Computed values

With rev-vdW-DF2, we obtain for SiH4(ads) → SiH3(ads) + H(ads) on iPr-dad-precovered (0.6 nm⁻²) Ni/Si-terminated NiSi(111) (1.54 nm² cell, iPr-dad: 1,4-diisopropyl-1,4-diazabutadiene) a Si-H distance in the transition state (breaking bond) of 2.01 Å, a magnitude of the transition state's imaginary frequency (rigid slab) of 518 cm-1, a net Bader charge on the adsorbate in the transition state of -0.05 e and a zero-point correction to the forward barrier of -0.05 eV.

Calculations on SiH3CH3* → SiH2CH3* + H* on Si-terminated CoSi2(111) with 16.1 Si/nm² preadsorbed (surface cell area 1.12 nm²) with rev-vdW-DF2 yield a Si-H distance in the transition state (breaking bond) of 1.77 Å, a magnitude of the transition state's imaginary frequency (rigid slab) of 590 cm-1, a net Bader charge on the adsorbate in the transition state of -0.15 e and a zero-point correction to the forward barrier of -0.09 eV.